1. MoNbSi2C4 (P3m1, No. 156), P3m1 ordering, 20% unlike pairs: PET-OMat-S (machine-learned potential) relative energy taking the P3m1 atomic ordering with 40% unlike-species pairs as zero -92.55 meV per atom
2. In4NP2Sb (P3m1, No. 156), P3m1 ordering, 30% unlike pairs: MS-PBEl (remark: doubtful: it includes the strain energy of another functional's geometry) relative energy taking the P3m1 atomic ordering with 40% unlike-species pairs as zero 0.873 meV per atom